First-principles data

m-ZrO2, (H_i + Nb_Zr) complex, charge +1, C1 symmetry, local vibrational mode: the highest of 2, mainly a stretch of O-H | HSE06 at r²SCAN's lattice | mode frequency (harmonic) 3546 cm^-1
polar orthorhombic Hf0.5Zr0.5O2 (space group Pca2_1) with 12.5% of the cations replaced by Y and 6.25% by Mo, σ = 0, Hf13Zr13Y4Mo2O64 SQS (one configuration), homogeneous P reversal through P4_2/nmc | DFT-PBEsol (remark: not checked against measurements; the tetragonal structure is distorted) | ferroelectric switching barrier 26.9 meV per formula unit | energy of the switched state relative to the initial state, with the dopant sites unchanged 3.3 meV per formula unit | ferroelectric polarization P_s along c, half of the total reversal 2P_s 48.7 μC/cm2